Calculated properties

HSE06 ΔSCF on r2SCAN geometries predicts that an O atom (neighbours Ga at 1.84 Å (which has 5 O), Zn at 1.88 Å (4 O), In at 2.09 Å (5 O); 2.75 Å from the defect) at interstitial H (charge -1; as H on metal; nearest metals In at 1.9 Å, In at 1.9 Å, Ga at 3.2 Å, Ga at 3.2 Å and Zn at 3.3 Å) in amorphous InGaZnO4 of low density (4.75 g/cm³) (remark: not checked against measurements; a learned potential made the glass; usually not the lowest form at this charge; includes a lasting rearrangement of the glass; without the cell's charged background, about 0.2 eV higher per unit of positive charge) has a core-level O 1s binding-energy shift (relative to its element's mean in the defect-free film) of -0.81 eV.